LaFeGe3 in I4mm, (100) surface, 4.3 Å film by GGA-PBEsol → surface energy 1.2 J/m2
KFeCl<sub>3</sub>(001) slab in Pnma, 21.3 Å film by MACE-MPA-0 (machine-learned potential) → surface energy 0.2 J/m2
ZrTiGe<sub>2</sub>(010) slab in Amm2, 5.8 Å film by GGA-PBE → surface energy 1.5 J/m2
MnP-type cobalt arsenide(010) slab, 5.2 Å film by GGA-PBE → surface energy 1.3 J/m2